{"compound": "Ni2Ir", "space_group": "I4/mmm", "method": "r2SCAN meta-GGA", "ρλ product along the least favorable axis [×10⁻¹⁶ Ω m²]": 10.2, "transport spin polarization P_t [%]": 5}
{"compound": "rhombohedral AuMg4Pd2Rh", "space_group": "#166", "method": "r2SCAN meta-GGA", "ħω_p (intraband, unscreened) [eV]": 6.54, "unscreened plasma energy (minimum over polarisation directions) [eV]": 6.41, "lowest bulk plasmon energy [eV]": 13.07, "LSPR quality factor −ε′/ε″ (λ = 633 nm)": 0.85, "opaque-surface solar absorptance α_sol [%]": 28, "daylight transmission at 10 nm thickness [%]": 35}
{"compound": "C6H8Cl2N4S2", "space_group": "P21/c", "method": "r2SCAN+rVV10", "G [GPa]": 8.2, "tensile modulus [GPa]": 21.3, "negative ratio of transverse to axial strain": 0.30, "D_calc [g/cc]": 1.80, "hydrostatic bulk modulus [GPa]": 16.2, "universal elastic anisotropy index": 1.9}
{"compound": "monoclinic MnS4Zr", "space_group": "#10", "method": "r2SCAN+rVV10", "G [GPa]": 24.4, "tensile modulus [GPa]": 60.0, "negative ratio of transverse to axial strain": 0.23, "D_calc [g/cc]": 3.72, "hydrostatic bulk modulus [GPa]": 29.2, "universal elastic anisotropy index": 4.8}